Computed values

PBEsol predicts that triclinic MgLiCuGeSTe3 [P1] has an onset of strong absorption (10 per μm) of 1.305 eV, a reflectance at 589 nm of 25.96 %, a refractive index at 589 nm of 2.807, an extinction coefficient at 589 nm of 0.819, a refractive index at 193 nm of 1.590 and an extinction coefficient at 193 nm of 2.143. PET-OMAD-S (machine-learned potential) gives CsInSe3 [Cc] a lowest optical phonon at the zone centre (negative if imaginary) of 23.22 cm⁻¹. PBEsol gives hexagonal K2NaP [P63/mmc] a volume of 29.6 Å³/atom. DD-r2SCANH predicts that trigonal SrZrTeO6 [P312] (external pressure of 6 GPa) has a calculated band gap of 6.08 eV. MEAM (force field) gives Si13C [Imm2] (at 5 GPa) a volume of 17.8 Å³/atom. SOGGA11 gives rhombohedral Hg5Se4Te [R3m] a volume of 33.8 Å³/atom. r2SCAN gives In2Ga2GeO8 [C2/m] (-1% biaxial strain in the (001) plane) a longest distance from Ga to its first shell of neighbours of 1.876 Å and a strain normal to the (001) plane of 0.862 %. optB86b-vdW predicts that tetragonal Pd4Ag2ZnGa [P4/mmm] has a density of states within about 0.2 eV of the Fermi level of 0.282 states/eV per atom. HSE06 gives tetragonal NiAuCuIn [P4222] a density of states within about 0.4 eV of the Fermi level of 0.282 states/eV per atom. PBEsol predicts that tetragonal SrPtMnGe2 [I-4m2] (remark: doubtful) has a magnetocrystalline anisotropy (positive for an easy axis) of -0.039 meV/atom and a magnetocrystalline anisotropy per volume (positive for an easy axis) of -0.326 MJ/m³. r2SCAN-L predicts that In2GaSbN4 [Amm2] has a volume of 14.9 Å³/atom. SCAN predicts that tetragonal MnSn2 [I4/mcm] (uniaxially strained by +2.4% along [001], zero transverse strain) has a net moment of 0.84 μB/atom. rMS-RPBEl gives rhombohedral NbS2 [R3m] a density of states within about 0.2 eV of the Fermi level of 0.676 states/eV per atom. WC gives triclinic SnSiGeO6 [P1] (+1.6% isotropic strain within the (010) plane) (remark: doubtful) a hole mass (harmonic mean over directions) of 4.227 m_e. LAK gives monoclinic Bi2ScS4Cl [C2/m] a hole mass (harmonic mean over directions) of 0.690 m_e. PBEsol predicts that rhombohedral Sn7S6Se [R-3] (+1.5% isotropic strain within the (11-20) plane) has an energy relative to the unstrained cell of 3.136 meV/atom and a mean in-plane stress, positive in tension of 1.407 GPa.